According to ωB97X-D3(BJ), gaseous C6H5Br⁻ (doublet, anion of: bromobenzene) has a distance between bonded carbon and bromine atoms of 2.740 Å, a shortest bond distance r(C–C) of 1.381 Å, a C-C bond length (max.) of 1.396 Å and a distance between bonded carbon and hydrogen atoms of 1.087 Å.

According to ωB97X-D3(BJ), gaseous C6H5Br (name: bromobenzene) has a distance between bonded carbon and bromine atoms of 1.891 Å, a distance between bonded carbon atoms of 1.387 Å and a distance between bonded carbon and hydrogen atoms of 1.083 Å.